Simulation summary

## hydroxylated (101) surface of α-cristobalite SiO2, 4.9 OH nm⁻², all single silanols, reaction O-H* + Co(acac)3 → O-Co(acac)2* + Hacac (first ligand exchange), in-plane supercell area 1.63 nm²
HSE06-D3(BJ)//r2SCAN+rVV10 results
remark: not checked against measurements
E_ads before reaction (negative = bound): -1.44 eV
reaction energy ΔE, separated reactants → separated products: 0.14 eV
ΔE_rxn from the separated reactants to the adsorbed products, prior to desorption: -1.18 eV
ΔE_des of the gaseous product: 1.33 eV

## (111)-oriented germanium in which every top surface atom carries one H atom, etch step (*Ge)SiH(OH)2 + H2O(g) → *GeH + SiH(OH)3(g) (H2O breaking the last Si-Ge back bond), A_cell = 1.25 nm²
r2SCAN+rVV10 results
remark: not checked against measurements
adsorption energy E_ads before reaction (negative = exothermic): -0.45 eV
overall reaction energy (isolated reactants to isolated products): -0.76 eV
ΔE (separated reactants → adsorbed products): -1.00 eV
E_des of the gaseous product: 0.24 eV

## Si(100)-(2×1):Cl with one Cl on each dimer atom, etch step Cl(g) → Cl (on its neighbour Si), with none of the surface's bonds parted (the first reaction of Cl• near the C-Si back bond of (*Si)2(*SiCl)CCl; C in place of the reacting Si atom), 1.18 nm² slab cell
RPBE//r2SCAN+rVV10 results
remark: not checked against measurements; without the halogen atom's spin-orbit coupling
E_ads before reaction (negative = bound): -0.18 eV